Ir2Co2C [No. 123] by PBE → volume per atom 11.9 Å^3/atom
(001)-oriented lacunar spinel Ta4GaSe8 surface, t_film = 5.2 Å by PBEsol → surface energy σ 0.47 J/m2